crystal, symmetry, system, theory, remark, result, measured
Ag2Hg5GeS8, Cm, -, r2SCAN+rVV10, -, atomic volume 23.9 Å³/atom, -
Li2Ba4SrGa2P4H2S2, Pm, -, "Meep, on r2SCAN with the gap of HSE06", -, wire-grid polarizer extinction ratio at 248 nm 40.2 dB; wire-grid polarizer transmittance at 248 nm 43 %, -
Tm3O4F, No. 15, (111) slab, DFT (r2SCAN), 4f levels left out, ionization potential 5.98 eV, -
WRe2C2, No. 194, -, DFT (r2SCAN), -, TD-DFT reflectivity R at λ = 58.4 nm 42.2 %; TD-DFT reflectivity R at λ = 30.4 nm 0.61 %; TD-DFT optical penetration depth δp at λ = 58.4 nm 4.3 nm; TD-DFT optical penetration depth δp at λ = 30.4 nm 23.9 nm, -
ZnGe2O5, No. 51, -, hybrid DFT (HSE06), -, net magnetic moment μ 0.00 μ_B/atom, -
Cr9O14, No. 155, -, "HSE06, on the structure from r2SCAN+U, of the electrons alone, at long wavelengths", -, n_HSE06 2.261; HSE06 birefringence 0.042, -
Mg3Al3N5, No. 160, -, hybrid DFT (HSE06), -, calculated band gap 3.37 eV, -
Au3AsS3, No. 215, -, hybrid DFT (HSE06), -, calculated band gap 1.87 eV, -
CdZnSb2, Pca21, -, DFT (r2SCAN), -, atomic volume 26.9 Å³/atom, -
GeAsTe3, No. 11, -, DFT (r2SCAN), -, phonon-limited resistivity at 300 K along the most conductive direction (r2SCAN) 68.80 μΩ·cm; resistivity ratio of the least conductive to the most conductive direction at the r2SCAN level 6.42; r2SCAN electron-phonon resistivity at 77 K in the Ziman approximation 31.90 μΩ·cm; temperature coefficient of the phonon-limited resistivity at 300 K in r2SCAN 0.340 % per K; r2SCAN Drude scattering time τ at 300 K 4.9 fs; r2SCAN plasma frequency 2.67 eV, -
Zn2AuGaTe4, I-42m, "temperature: 600, bands: hse06, carriers: holes, doping: 19", "AMSET without the carriers' screening of phonons (r2SCAN's bands fitted to HSE06's, with spin-orbit coupling)", -, "AMSET-predicted Seebeck coefficient α at nh = 10¹⁹ cm⁻³ and T = 600 K 353 μV K⁻¹; (S²σ)_max for hole doping (AMSET, T = 600 K) 19.0 μW/(cm K²); AMSET best-axis power factor S²σ at optimal hole doping at 600 K 19.6 μW/(cm K²); AMSET p-type PF_best/PF_worst at 600 K and the optimal doping for the best axis 1.1; figure of merit zT at 600 K and optimal hole doping, using an assumed value of κl 0.71", -
ordered TlIn0.5Ga0.5Te2, No. 125, "temperature: 600, bands: hse06, carriers: electrons, doping: 19", phonons at Γ and the response to a field (r2SCAN+rVV10), -, static relative permittivity supplied to AMSET 32.6; effective polar optical phonon energy ħω_po 9 meV, -
Ag2CdSiTe4, No. 82, -, HSE06+D3, -, net magnetic moment μ 0.00 μ_B/atom, -
ReMnB2, No. 26, -, DFT (r2SCAN), -, net magnetic moment μ 0.00 μ_B/atom, -
Ge3AsP, C2/m, -, hybrid DFT (HSE06), -, calculated minimum direct band gap 0.49 eV; calculated density 4.39 g/cc; energy above the lowest-energy combination of other phases 68 meV atom⁻¹, -
ZrNbGe, I4/mmm, -, isotropic Eliashberg theory in r2SCAN, -, "superconducting critical temperature Tc (isotropic Migdal–Eliashberg, r2SCAN) 0.1 K", -
Sr10Au5Bi2Sb3, No. 139, "temperature: 600, bands: hse06, carriers: electrons, doping: 19", r2SCAN's bands fitted to HSE06's (with spin-orbit coupling), -, "energy gap Eg of the band structure used, at the HSE06+SOC level 0.50 eV", -
LiSrPO4, No. 159, -, DFT (r2SCAN), -, high-frequency dielectric constant ε∞ (r2SCAN) 2.63, -
Cu2Ag2Sn, No. 166, -, r2SCAN+rVV10, -, "current spin polarization P (majority minus minority) 0.00 %; RMS Fermi velocity vF,rms 12.41 10⁵ m/s; smallest unscreened plasma frequency for any polarisation direction 6.45 eV; product of bulk resistivity and electron mean free path 10.5 10⁻¹⁶ Ω m²; ρ0λ along the optimal transport axis 9.1 10⁻¹⁶ Ω m²; ρλ figure of merit along the least favorable axis 15.4 10⁻¹⁶ Ω m²", -
Mg2SiO4, No. 164, (21-30) slab, DFT (r2SCAN), -, surface energy per unit area 1.74 J m-2, -
Zr3AlSi2N, No. 227, -, DFT (r2SCAN), -, calculated density 5.63 g/cc; cohesive energy 5.95 eV atom⁻¹; DOS at EF 0.488 per eV per atom, -
La3Au3BiSb3, No. 161, temperature: 300, "Boltzmann equation in PET-MAD, on a structure that the potential relaxed and DFT didn't", -, "wave-like tunneling fraction of κL at 300 K from the Boltzmann transport equation with a machine learning potential 12.30 %; τ_4ph⁻¹/τ_tot⁻¹ for heat-carrying phonons at T = 300 K (machine-learned potential, Boltzmann equation) 8.1 %; phonon mean-free-path at a normalised accumulated thermal conductivity of 0.5 at 300 K (Peierls–Boltzmann equation, ML interatomic potential) 40.7 nm; aa component of the lattice thermal conductivity tensor at 300 K (phonon Boltzmann equation, ML interatomic potential) 0.95 W/m·K; MLIP-based phonon thermal conductivity in the b direction at 300 K from Boltzmann transport theory 0.95 W/m·K; c-axis phonon thermal conductivity κph at T = 300 K (Boltzmann transport equation, MLFF) 1.07 W/m·K", -
Cs3KHf2O6, Ama2, -, DFT (r2SCAN), -, bulk modulus B0 48 GPa, -
SrLa2Se4, No. 122, "gap: G0W0, wavelength: 248, period: 100, width: 30, height: 150", "Meep, on r2SCAN with the gap of G0W0 from r2SCAN", -, wire-grid polarizer extinction ratio at 248 nm 44.5 dB; wire-grid polarizer transmittance at 248 nm 35 %, -
Zn2HfTiN4, Pc, -, hybrid DFT (HSE06), -, "a-axis lattice thermal conductivity at 300 K (BTE, HSE06) 5.03 W/m·K; bb component of the lattice thermal conductivity tensor at 300 K (BTE with HSE06 force constants) 5.84 W/m·K; HSE06 lattice thermal conductivity κ_lat in the c direction at 300 K from the phonon Boltzmann equation 5.60 W/m·K; thermal-conductivity-weighted median phonon mean free path at 300 K from HSE06 BTE calculations 57.1 nm; average lattice thermal conductivity without isotope scattering at 300 K from the Boltzmann transport equation using HSE06 5.52 W/m·K; proportion of heat-carrying phonon scattering due to 4-phonon interactions at 300 K (Peierls-Boltzmann equation, HSE06 hybrid functional) 8.8 %", -
Hg2SiTe4, No. 82, -, r2SCAN+rVV10, -, shear modulus μ 17 GPa; Young's modulus E 44 GPa, -
La4Ti2W7O27, No. 147, -, DFT (r2SCAN), -, atomic volume 13.1 Å³/atom, -
BaY2ZrTe6, P-31m, -, "an independent-particle absorption spectrum (r2SCAN, shifted to HSE06's gap)", -, zero-frequency birefringence at the independent-particle level 0.267; difference in optical absorption threshold between polarizations 0.46 eV; long-wavelength refractive index (IPA) 2.69; high-frequency dielectric constant ε∞ in the independent-particle approximation 7.22; photovoltaic efficiency limit for an absorber thickness of 100 nm 16.0 %; calculated offset of the absorption edge above Eg 0.40 eV, -
Ag2HgSiTe4, No. 82, temperature: 300, Boltzmann equation in r2SCAN, -, "directionally averaged lattice thermal conductivity κL at 300 K from the r2SCAN phonon BTE 0.49 W/m·K; κ_lat along the lowest-conductivity axis (T = 300 K, BTE, r²SCAN) 0.47 W/m·K; r2SCAN Boltzmann-transport lattice thermal conductivity anisotropy (highest/lowest direction) at 300 K 1.08; mean fractional phonon linewidth at T = 300 K from r²SCAN Boltzmann transport calculations 7.02 %; coherence fraction κC/(κP + κC) at 300 K from r2SCAN BTE calculations 19.91 %", -
ZnSi2Se, No. 31, "temperature: 300, grain: 20", "Boltzmann equation in PET-MAD, on a structure that the potential relaxed and DFT didn't", -, "wave-like tunneling fraction of κL at 300 K from the Boltzmann transport equation with a machine learning potential 2.31 %; τ_4ph⁻¹/τ_tot⁻¹ for heat-carrying phonons at T = 300 K (machine-learned potential, Boltzmann equation) 8.6 %; phonon mean-free-path at a normalised accumulated thermal conductivity of 0.5 at 300 K (Peierls–Boltzmann equation, ML interatomic potential) 87.4 nm; aa component of the lattice thermal conductivity tensor at 300 K (phonon Boltzmann equation, ML interatomic potential) 16.08 W/m·K; MLIP-based phonon thermal conductivity in the b direction at 300 K from Boltzmann transport theory 8.20 W/m·K; c-axis phonon thermal conductivity κph at T = 300 K (Boltzmann transport equation, MLFF) 9.75 W/m·K", -
Li3Be3As2P, No. 67, -, DFT (r2SCAN), -, calculated density 3.02 g/cc; energy above the lowest-energy combination of other phases 2 meV atom⁻¹; cohesive energy 3.41 eV atom⁻¹, -
TaSb2, No. 12, -, r2SCAN+rVV10, -, bulk modulus B0 113 GPa, "bulk modulus = 131.2 GPa (monoclinic, third-order Birch-Murnaghan fit, high-pressure synchrotron XRD)"